Simulation summary

Calculations on PtAsN (P213) with r2SCAN yield a hole mass (harmonic mean over directions) of 0.397 m_e. With PBEsol, we obtain for a neutral vacancy on the Ge sublattice (next to 4 Sn) in Sn2SiGe3 (I-4m2) (30 atoms per supercell) a density of states within about 0.4 eV of the Fermi level of 0.192 states/eV per atom. Calculations on neutral interstitial Li in Rb2Cs2OBr2 (I4/mmm) (supercell size: 35 atoms, reference: pure elements) with HSE06 (remark: doubtful: it includes the strain energy of another functional's geometry) yield a formation energy of 1.0 eV. With HSE06, we obtain for substitutional Nb on the Zr site (16-fold site) in GaCoZr2 (P21/m) (1 of 16 replaced) a density of states within about 0.4 eV of the Fermi level of 0.573 states/eV per atom. Calculations on a (100) slab of NiBaO2 (~14 Å thick, outermost O replaced by S) with PBEsol yield a mean distance to the nearest neighbour of 2.099 Å, a height between the outermost atoms of 14.52 Å and a distance from a replaced site to the nearest atom of the rest of the film of 2.116 Å. With r2SCAN, we obtain for PtPdCaGe2 (I-4m2) a density of states within about 0.4 eV of the Fermi level of 0.475 states/eV per atom. Calculations on BiSr2RbO5 (Immm) with MS-PBEl yield a calculated smallest direct gap of 1.938 eV. Calculations on a neutral Ru antisite on the Ta site (site 4 of 4) in RuTa15 (Pm-3m) (32 atoms per supercell) with r2SCAN yield a mean outward shift of the defect site's first shell of neighbours of -0.018 Å and a largest shift of a host atom of 0.086 Å. With r2SCAN+SOC, we obtain for Sc3Sb2S (11-20) (P-3m1) (3.9 Å slab) a work function of 3.8 eV. With PBEsol, we obtain for CuMg2F8 (C2/m) a lattice constant a of 8.963 Å, a lattice constant b of 6.640 Å, a lattice constant c of 4.110 Å, a density of 3.610 g/cm³, a mean distance to the nearest neighbour of 1.902 Å and a β of the conventional cell of 96.55 °. With SCAN+rVV10, we obtain for a neutral La vacancy (site 1 of 2) in SrLa2HfO6 (R3) (40-atom cell) a net spin moment of the cell of 3 μB and a largest spin moment on one atom of 0.497 μB. With HSE06, we obtain for Zn4Pd2Pt3 (11-20) (P-3m1) (8.5 Å slab) a work function of 4.8 eV. With PBEsol, we obtain for Pd4Cu5 (Immm) a bulk modulus of 184 GPa. Calculations on In6Zr5Y (Immm) with LDA yield a density of states within about 0.4 eV of the Fermi level of 0.752 states/eV per atom. With MS0, we obtain for TiHf2N (010) (Immm) (4.1 Å slab) (remark: doubtful: it includes the strain energy of another functional's geometry) a surface energy of 1.9 J/m2. With PBEsol, we obtain for a neutral vacancy on the N sublattice (next to 4 Cr and 2 Ti) in Ti3CrC2N2 (P4mm) (supercell size: 32 atoms, reference: pure elements) a formation energy of 1.5 eV.